{"formula": "Ti5O2", "sg": "#15", "xc": "r2SCAN meta-GGA", "ΔEf [eV/atom]": -1.71}
{"formula": "Hf6Pd16AlSi6", "sg": "Fm-3m", "xc": "r2SCAN meta-GGA", "ΔEf [eV/atom]": -0.81}
{"formula": "Fe3AlSi2", "sg": "#123", "xc": "r2SCAN meta-GGA", "ΔEf [eV/atom]": -0.27}
{"formula": "YScSb2", "sg": "#166", "xc": "r²SCAN+rVV10", "ΔEf [eV/atom]": -1.25}
{"formula": "La2RuPtAl2", "sg": "Pmc21", "xc": "r2SCAN meta-GGA", "ΔEf [eV/atom]": -0.81}
{"formula": "Y2Mg2NiCuBi4", "sg": "#160", "xc": "HSE06+D3", "ΔEf [eV/atom]": -0.62}
{"formula": "C38-type MnAlGe", "xc": "revTPSS", "ΔEf [eV/atom]": -0.28}
{"formula": "Fe2PtB2", "sg": "#65", "xc": "r2SCAN meta-GGA", "ΔEf [eV/atom]": -0.23}
{"formula": "GdAg7ZnSn3Te4Se8", "sg": "#1", "xc": "r2SCAN meta-GGA", "ΔEf [eV/atom]": -0.42}
{"formula": "R-phase BiFeO3", "xc": "r2SCAN meta-GGA", "ΔEf [eV/atom]": -1.48}
{"formula": "Li17N6H", "sg": "#157", "xc": "HSE06 hybrid DFT", "ΔEf [eV/atom]": -0.39}
{"formula": "Cs12Ag5BiCuTa5Te20Se4", "sg": "F222", "xc": "r²SCAN+rVV10", "ΔEf [eV/atom]": -0.77}
{"formula": "Bi3VO7", "sg": "P-1", "xc": "r2SCAN meta-GGA", "ΔEf [eV/atom]": -1.77}
{"formula": "Na2O2", "sg": "#64", "xc": "r2SCAN meta-GGA", "ΔEf [eV/atom]": -1.19, "expt.": "Na2O2 (P-62m): formation enthalpy = -510.9 kJ/mol (298 K)"}
{"formula": "K2MgBeP2", "sg": "#72", "xc": "r2SCAN meta-GGA", "ΔEf [eV/atom]": -0.62}
{"formula": "SrO", "sg": "#14", "xc": "r2SCAN meta-GGA", "ΔEf [eV/atom]": -2.87, "expt.": "SrO (Fm-3m): formation enthalpy = -141.2 kcal/mol"}
{"formula": "KCuZrS3", "sg": "#63", "xc": "r2SCAN meta-GGA", "ΔEf [eV/atom]": -1.49}
{"formula": "Sc4Ti3N5", "sg": "#194", "xc": "r2SCAN meta-GGA", "ΔEf [eV/atom]": -1.76}
{"formula": "Ba2HfNbC2ON", "sg": "Pmma", "xc": "r2SCAN meta-GGA", "ΔEf [eV/atom]": -1.31}
{"formula": "KSr2YPtZn3", "sg": "#156", "xc": "r2SCAN meta-GGA", "ΔEf [eV/atom]": -0.47}
{"formula": "OsAs2Se", "sg": "#58", "xc": "r2SCAN meta-GGA", "ΔEf [eV/atom]": -0.11}
{"formula": "TlCuZn10S12", "sg": "#8", "xc": "r²SCANh", "ΔEf [eV/atom]": -0.89}
{"formula": "SrSi2O2", "sg": "#164", "xc": "r2SCAN meta-GGA", "ΔEf [eV/atom]": -2.11}
{"formula": "LaTh3Ru4", "sg": "#11", "xc": "r2SCAN meta-GGA", "ΔEf [eV/atom]": -0.44}